Simulation summary

formula; space group; system; functional; result
ordered ZnS0.75Se0.25; P3m1, No. 156; -; r²SCAN; hole mass (harmonic mean over directions) 0.425 m_e
ordered Mg0.5Zn0.5O; P-4m2, No. 115; at 15 GPa; PBE+D3(BJ)-ATM; volume 10.2 Å³ per atom